Calculated properties

Within a learned potential, melt-quenched amorphous As38Ge20S36.1Se5.9 is found to have a density of 3.576 g/cm3, a number of atoms per unit volume of 36.371 atoms/nm³ and a mean coordination number ⟨r⟩ of 2.778.